We ran DFT (r2SCAN) on an O atom (bonded to 3 In and 2 Zn; 3.06 Å from the defect) at an O vacancy holding one H (charge -1; as H on metal; the missing O was bonded to 1 In and 3 Zn; nearest metals Zn at 1.9 Å, Zn at 2.1 Å, Zn at 2.1 Å, In at 2.2 Å and Zn at 3.1 Å) in amorphous In-Zn oxide (In:Zn = 1:3) (remark: not checked against measurements; a learned potential made the glass; it may ionize in a larger cell; metals trap two of the electrons, and in HSE06 such forms are almost never as stable as charge +1; without the cell's charged background, about 0.2 eV higher per unit of positive charge; with the core hole its sign may differ) and found that its ΔEB(O 1s, initial state) with respect to the pristine-film O average is 0.17 eV and its defect-induced initial-state shift in the O 1s binding energy of the same atom is 0.02 eV.

When adsorbed Rh(CH2CHCH2)(CO)2 on RhAl(110) (mixed Al/Rh termination, H precoverage 7.9 nm⁻²) (lateral cell area: 1.01 nm²) is calculated with optB88-vdW//rev-vdW-DF2 (remark: the same calculation in rev-vdW-DF2 missed its lab check on clean surfaces), the adsorption energy, with more negative values meaning stronger binding is -2.23 eV and the weakening of adsorption relative to the clean surface (positive if weaker) is 0.66 eV.